## FeGa3As4 in P-4m2, carriers: holes
HSE06 with spin-orbit coupling where it matters, at 300 K results
remark: without spin-orbit coupling
hole density-of-states effective mass (HSE06): 4.10 m₀

## trigonal Na2BaS2 in P-3m1, No. 164, (01-11) face
DFT (r2SCAN) results
γ_surf: 0.34 J/m2

## rhombohedral MnFe2TiO6 in R3, No. 146
r²SCAN+U results
ρ: 4.93 g cm⁻³
energy relative to competing phases: 36 meV atom⁻¹

## orthorhombic Th3PaC4 in Cmmm, No. 65
linear response in PBEsol results
dimensionless e-ph coupling constant: 1.00